one-shot HSE06 on r2SCAN+rVV10 orbitals and geometries run on freestanding (100)-oriented ZrO2 thin film 2 cation layers thick, cut from the ferroelectric orthorhombic Pca2_1 phase, polar c direction, relaxed lateral lattice parameters, as-cut area basis, both faces bare (remark: not checked against measurements; the film left that phase as it relaxed, and what it became depends on the search; the k-mesh can miss a band edge) finished: ionization energy averaged over both surfaces = 9.37 eV, mean electron affinity of the two faces = 3.03 eV, calculated bandgap (counting any surface states) = 6.34 eV
one-shot HSE06 on r2SCAN+rVV10 orbitals and geometries run on free-standing (201) slab of antipolar orthorhombic (Pbca) Hf0.5Zr0.5O2 with 8 cation layers, bare slab with cations ordered in alternating Hf and Zr planes, Miller indices for a 10.0 × 5.2 × 5.1 Å cell (remark: this method missed its lab check; the k-mesh can miss a band edge) finished: IE from the bulk valence band edge (two-face mean) = 7.25 eV
one-shot HSE06 on r2SCAN+rVV10 orbitals and geometries run on slab model of the tetragonal HfO2 (100) surface (P42/nmc, free-standing, 8 cation layers), 1 O removed from each face of the 37 Å² slab cell with 2 F added for each one, indexed using cell edges of 3.6, 3.6 and 5.2 Å (remark: this method missed its lab check; it may have no barrier to the lower form; only metastable; the k-mesh can miss a band edge) finished: ionisation energy from the bulk band edge (face with the higher vacuum level) = 9.98 eV, IP (bulk VBM, lower-vacuum-level side) = 9.35 eV